{"compound": "Zr3Ta2C5", "system": "(100) film, about 14 Å thick ({211} on the underlying cubic axes), with Cr for the outermost Ta", "method": "DFT-PBEsol", "mean distance to the nearest neighbour [Å]": 2.144, "height between the outermost atoms [Å]": 12.75, "distance from a replaced site to the nearest atom of the rest of the film [Å]": 1.887}
{"compound": "Sc4TiAs5", "system": "(100)-oriented film, ~8 Å thick ({310} of the parent cubic lattice), outermost Sc replaced by Hf", "method": "DFT-PBEsol", "mean distance to the nearest neighbour [Å]": 2.566, "height between the outermost atoms [Å]": 8.016, "distance from a replaced site to the nearest atom of the rest of the film [Å]": 2.510}
{"compound": "Mg2HgZn2Se5", "space_group": "R3m, no. 160", "system": "(11-20)-oriented surface, 6.2 Å slab", "method": "DFT-HSE06", "mean distance to the nearest neighbour [Å]": 2.481, "distance between the film's outermost nuclei [Å]": 4.799, "shortest distance between two atoms [Å]": 2.388}
{"compound": "PtAg3", "space_group": "R-3m, no. 166", "system": "(11-20)-oriented surface, 7.0 Å slab", "method": "DFT-r2SCAN", "mean distance to the nearest neighbour [Å]": 2.752, "distance between the film's outermost nuclei [Å]": 5.739, "shortest distance between two atoms [Å]": 2.564}
{"compound": "MgZrNi2", "system": "(010)-oriented film, around 10 Å in thickness, indices relative to the ordered structure's axes, outermost Mg exchanged for In", "method": "DFT-PBEsol", "mean distance to the nearest neighbour [Å]": 2.509, "height between the outermost atoms [Å]": 8.380, "distance from a replaced site to the nearest atom of the rest of the film [Å]": 2.632}
{"compound": "Hg2ZnS3", "space_group": "Cmc2_1, no. 36", "system": "(010)-oriented surface, 7.0 Å slab", "method": "DFT-HSE06", "mean distance to the nearest neighbour [Å]": 2.360, "distance between the film's outermost nuclei [Å]": 5.431, "shortest distance between two atoms [Å]": 2.251}
{"compound": "MnAu2Ga", "space_group": "Fm-3m, no. 225", "system": "(110)-oriented surface, 4.5 Å slab", "method": "DFT-PBEsol", "mean distance to the nearest neighbour [Å]": 2.735, "distance between the film's outermost nuclei [Å]": 2.331, "shortest distance between two atoms [Å]": 2.731}
{"compound": "β-PbO2", "space_group": "P42/mnm", "system": "(001) surface, 6.8 Å film", "method": "DFT-r2SCAN", "mean distance to the nearest neighbour [Å]": 2.090, "distance between the film's outermost nuclei [Å]": 5.421, "shortest distance between two atoms [Å]": 2.052}
{"compound": "MgGaAs", "space_group": "C2, no. 5", "system": "(100)-oriented surface, 11.1 Å slab", "method": "DFT-HSE06", "mean distance to the nearest neighbour [Å]": 2.534, "distance between the film's outermost nuclei [Å]": 10.14, "shortest distance between two atoms [Å]": 2.441}
{"compound": "RuPtNi2Al2", "space_group": "P4mm", "system": "(110) surface, 9.9 Å film", "method": "DFT-r2SCAN", "mean distance to the nearest neighbour [Å]": 2.449, "distance between the film's outermost nuclei [Å]": 8.358, "shortest distance between two atoms [Å]": 2.308}
{"compound": "SrMnTeO6", "space_group": "P312, no. 149", "system": "(11-20)-oriented surface, 5.1 Å slab", "method": "DFT-HSE06", "mean distance to the nearest neighbour [Å]": 1.860, "distance between the film's outermost nuclei [Å]": 4.685, "shortest distance between two atoms [Å]": 1.644}
{"compound": "LaRuSn3", "space_group": "I4mm, no. 107", "system": "(100)-oriented surface, 9.5 Å slab", "method": "DFT-r2SCAN", "mean distance to the nearest neighbour [Å]": 2.737, "distance between the film's outermost nuclei [Å]": 7.701, "shortest distance between two atoms [Å]": 2.551}